AlScIrPt (F-43m) (lattice fixed to that of MgScIrPt) was studied in HSE06, where its density of states within about 0.2 eV of the Fermi energy equals 0.489 states/eV per atom and its average vF equals 6.132 10⁵ m/s.
Within r²SCAN, CsCl-type FeSi (ε_biax = +1% in the (110) plane) is found to have a cell volume per atom of 10.3 Å3/atom.